WC gives KNa2Ga3Te6 (C2/m) (remark: doubtful: the cell and its end members may not have kept one structure) a mixing energy relative to NaGaTe2 and KGaTe2 in the R-3m structure of 5.448 meV atom⁻¹.